Computed values

formula, system, method, remark, result
"ZrCl4 on hydroxylated m-HfO2(-111) (2.3 terminal OH, 2.3 bridging OH, 2.3 H2O per nm²)", "not dissociated, surface concentration 0.76E14 cm-2", r2SCAN+rVV10, a bond of the surface opens, "adsorption-induced deformation energy of the surface 2.04 eV; molecular deformation energy on adsorption 1.93 eV; interaction term of the adsorption energy, with adsorbate and surface in their deformed geometries -6.75 eV; nonlocal dispersion contribution to the adsorption energy -0.65 eV; ZPE change on adsorption 0.03 eV; highest harmonic vibrational frequency of the adsorbate 375 cm-1"
tBuCOOH adsorbed on amorphous SiO2 with 4.1 OH per nm², "coverage 0.69 per nm², intact", r2SCAN+rVV10, "one small patch, and a learned potential made the glass; the surface is metastable, as it has a lower form", "adsorption-induced deformation energy of the surface 0.18 eV; molecular deformation energy on adsorption 0.06 eV; interaction term of the adsorption energy, with adsorbate and surface in their deformed geometries -1.56 eV; nonlocal dispersion contribution to the adsorption energy -0.42 eV"
SiHCl3/Si(100)-(2×1)-Cl (one Cl bonded to each dimer atom), "not dissociated, surface concentration 0.85E14 cm-2", r2SCAN+rVV10, -, "adsorption-induced deformation energy of the surface 0.00 eV; molecular deformation energy on adsorption 0.00 eV; interaction term of the adsorption energy, with adsorbate and surface in their deformed geometries -0.27 eV; nonlocal dispersion contribution to the adsorption energy -0.20 eV; ZPE change on adsorption 0.01 eV; highest harmonic vibrational frequency of the adsorbate 2301 cm-1"